Computed values

Calculations on amorphous Bi63Pb24Zn13 oxide with r2SCAN+rVV10 (remark: a learned potential made the glass; the cells have voids) yield an optical dielectric constant of 5.09 and an ε(0) of 23.1.
With r2SCAN+rVV10, we obtain for amorphous Zr58Hf27La15 oxynitride with 28% N (remark: a learned potential made the glass) an optical dielectric constant of 5.47 and an ε(0) of 27.1.
With r2SCAN+rVV10, we obtain for Sn₀.₇₄Si₀.₁Al₀.₀₉W₀.₀₇Ox glass (remark: a learned potential made the glass) an optical dielectric constant of 3.85 and an ε(0) of 12.7.
With r2SCAN+rVV10, we obtain for amorphous Mg35Si30B27Al8 oxide (remark: a learned potential made the glass) an optical dielectric constant of 2.47 and an ε(0) of 7.11.
Calculations on Se₀.₅₇S₀.₃₃Ge₀.₁ glass with r2SCAN+rVV10 (remark: a learned potential made the glass) yield an optical dielectric constant of 6.05 and an ε(0) of 7.20.
With r2SCAN+rVV10, we obtain for Sn₀.₇₂W₀.₁₈Si₀.₁Ox glass (remark: a learned potential made the glass) an optical dielectric constant of 3.94 and an ε(0) of 12.7.
With r2SCAN+rVV10, we obtain for Hf₀.₅₇Nb₀.₂₃Ti₀.₂Ox glass (remark: a learned potential made the glass) an optical dielectric constant of 4.69 and an ε(0) of 21.4.
Calculations on amorphous Si87K13 oxide with r2SCAN+rVV10 (remark: a learned potential made the glass) yield an optical dielectric constant of 2.13 and an ε(0) of 4.74.
Calculations on tin gallium indium oxide glass (Ga/(Sn+Ga+In) = 0.16, In/(Sn+Ga+In) = 0.09) with r2SCAN+rVV10 (remark: a learned potential made the glass) yield an optical dielectric constant of 4.13 and an ε(0) of 13.6.
Calculations on Zn₀.₅₈Ga₀.₂₄Si₀.₁₈Ox glass with r2SCAN+rVV10 (remark: a learned potential made the glass) yield an optical dielectric constant of 3.37 and an ε(0) of 11.2.
Calculations on Ta₀.₅₅Al₀.₂₅La₀.₁₃Si₀.₀₇Ox glass with r2SCAN+rVV10 (remark: a learned potential made the glass) yield an optical dielectric constant of 3.83 and an ε(0) of 15.7.
Calculations on silicon-carbon-nitrogen glass (45 at.% Si, 16 at.% C and 39 at.% N, 2.666 g/cm3) with r2SCAN+rVV10 (remark: a learned potential made the glass) yield an optical dielectric constant of 5.19 and an ε(0) of 10.6.